Computed values

* slab of AlN(0001) passivated with NH2 on ¾ of its uppermost Al atoms and NH3 on the remaining ¼, at an added HF coverage of 6.0 per nm², 1.00 nm² supercell: r2SCAN+rVV10 (remark: from a provisional projection; the polar slab has an unscreened field) mean ICOHP of the intact Al–N back bonds before modification, for surface Al bonded to 1 F of the added atoms -5.62 eV, mean ICOHP of the intact Al–N back bonds after modification, for surface Al bonded to 1 added F -5.68 eV